First-principles data

1. amorphous Al2O3 with 7.2 OH per nm², reaction Mo(CO)6 → Mo(CO)5* + CO at a full inhibitor layer of ethanol (bound by EtOH + OH* → C2H5O* + H2O; 5.4 per nm²), 1.11 nm² cell: ωB97M-V//r2SCAN+rVV10 (remark: not checked against measurements; a surface atom is drawn up, over an unknown barrier; one patch of a glass that a learned potential made; the slab has a lower form) reaction energy (from the separated reactants to the adsorbed products) 1.65 eV, reaction energy (from the separated reactants to the separated products) 1.75 eV
2. SiClOC(CH3)(CHC(CH3)(O))(a) → acac(a) + SiCl(a) on NiSi (111) with Ni/Si termination, acac: acetylacetonate: rev-vdW-DF2 (remark: not checked against measurements) reaction energy (each species adsorbed separately) -0.52 eV
3. WOCl(a) → WO(a) + Cl(a) on the W(110) facet: rev-vdW-DF2 (remark: this method puts whole depositions too far uphill) reaction energy (each species adsorbed separately) 0.57 eV
4. the reaction SiBrN(CH3)2* → N(CH3)2* + SiBr* on Si-terminated TiSi(210) (axes b < c < a): RPBE//rev-vdW-DF2 (remark: not checked against measurements) reaction energy (each species adsorbed separately) 0.50 eV
5. surface reaction OH_ads → H_ads + O_ads on the Si termination of PtSi(011) (cell parameters b < a < c): rev-vdW-DF2 (remark: not checked against measurements; the surface itself rearranges) reaction energy (each species adsorbed separately) 0.42 eV
6. cyclo[C(CH2CH3)(SiI)CHCHCHCH]* dissociation to (EtCp)* and SiI* over Ru/Si-terminated RuSi(110) in the CsCl structure: r2SCAN+rVV10//rev-vdW-DF2 (remark: not checked against measurements) reaction energy (each species adsorbed separately) 0.08 eV
7. Sc(CH3)Cl2* + H* -> ScCl2* + CH4* on Al/Sc-terminated Al3Sc (111): r2SCAN+rVV10//rev-vdW-DF2 (remark: this method puts whole depositions too far uphill) reaction energy (each species adsorbed separately) 0.07 eV
8. the reaction SiC* → C* + Si* on Si-terminated NiSi2(111): optB88-vdW//rev-vdW-DF2 (remark: not checked against measurements) reaction energy (each species adsorbed separately) 0.10 eV
9. N<sub>2</sub>H<sub>4</sub>* dissociation to 2 NH<sub>2</sub>* on Mo(110) pre-covered with 6.2 Br atoms/nm², periodic surface cell of 1.12 square nanometres: r2SCAN+rVV10//rev-vdW-DF2 (remark: not checked against measurements) reaction energy (each species adsorbed separately) -2.67 eV
10. OH-terminated amorphous TiO2 (4.1 OH nm⁻²), reaction O-[C5H13O2Si]* + Hf(NMe2)4 → O-Hf(NMe2)3* + [C5H13O2Si]NMe2* (Hf(NMe2)4 = tetrakis(dimethylamido)hafnium) at a full inhibitor layer of trimethoxy(propyl)silane (bound by Si(nPr)(OMe)3 + H* → SiC5H13O2* + CH4O; 2.0 per nm²), less one molecule per cell,, supercell area of 1.46 nm²: r2SCAN+rVV10 (remark: not checked against measurements; one patch of a glass that a learned potential made; other bonds change too) reaction energy (from the separated reactants to the adsorbed products) -0.63 eV
11. the reaction CH3NH* → CH3N* + H* on Rh(111): r2SCAN+rVV10//rev-vdW-DF2 (remark: not checked against measurements; the slab's lower magnetic state isn't used) reaction energy (each species adsorbed separately) -0.56 eV
12. (2×1)-reconstructed Si(100) carrying one H on every dimer atom, etch step F2(g) → F (on a further Si) + F (on the site's own Si and its neighbour Si), with the surface's Si-Si parted (the first reaction of F2 near the Si-H end group's bond of (*Si)2(*SiH)SiH), cell area 1.18 nm²: HSE06-D3(BJ)//r2SCAN+rVV10 (remark: not checked against measurements) reaction energy (from the separated reactants to the product) -5.69 eV